First-principles data

Calculations on WP4 in C2/c with HSE12 yield a D(E) averaged from about 0.4 eV below to about 0.4 eV above EF of 0.045 states/eV per atom. Calculations on a substitutional bromine impurity at the oxygen site (site 1 of 3) in silica (SiO2) in C2/c (doped with 8.33% bromine) with r²SCAN+rVV10 yield a M_tot per cell of 1 μB and a maximum local spin moment of 0.144 μB. Calculations on ScTa3Nb5 in Imm2 with r²SCAN yield a V/N of 18.6 Å³ per atom. With rev-vdW-DF2, we obtain for BiSbSSeTe in Pm a V/N of 29.5 Å³ per atom. With HSE06, we obtain for Mg2Cd2ZnTe5 in Cm a calculated largest gap near EF of 1.957 eV and a calculated occupied-unoccupied gap of 1.957 eV. Calculations on Nb3Ni in Pm-3n with HSE06 yield a V/N of 16.1 Å³ per atom. With r²SCAN, we obtain for the (100) facet of V10Mn in C2/m (t_film = 6.9 Å) a D(E) averaged from about 0.2 eV below to about 0.2 eV above EF of 1.249 states/eV per atom. With HSE06, we obtain for In3GaAlSb5 in Imm2 an enthalpy of formation of -0.23 eV per atom. Calculations on NaBaBO3 in C2/m with r²SCAN yield a calculated bandgap of 4.46 eV. With r²SCAN, we obtain for the (100) facet of FePd3Cu in Cmcm (t_film = 3.9 Å) a D(E) averaged from about 0.2 eV below to about 0.2 eV above EF of 0.567 states/eV per atom and a maximum local spin moment of 3.605 μB. Calculations on a neutral Rb vacancy in Rb2AgBr3Cl in Amm2 (28-atom cell, from the pure elements) with HSE06 (remark: doubtful: it includes the strain energy of another functional's geometry) yield an E_form of 4.15 eV. With PBEsol, we obtain for C2Sn5Pb in Pmm2 (remark: doubtful: the cell and its end members may not have kept one structure) an E_mix (ref. CPb3 and CSn3, both Pmmn) of 28.84 meV/atom. With PBEsol, we obtain for the (010) facet of double perovskite MgLa2PtO6 (t_film = 8.5 Å) an E_vac − E_CBM of 4.76 eV. With r²SCAN+D3(BJ)+SOC, we obtain for a substitutional nitrogen impurity at the arsenic site (site 2 of 5) in In2Ga2BAs5 in Cm (substitution level 1/15) (remark: doubtful: it includes the strain energy of another functional's geometry) a substitution energy of 0.78 eV. With r²SCAN, we obtain for a neutral silver-on-calcium antisite defect in CaYAgCu in F-43m (32-atom supercell) an average outward displacement of the defect's nearest neighbors of -0.064 Å and a largest displacement of a host atom of 0.087 Å. With optB88-vdW, we obtain for a substitutional arsenic impurity at the titanium site in titanium dioxide-II (substitution level 1/8) (remark: doubtful: it includes the strain energy of another functional's geometry) a substitution energy of 8.02 eV.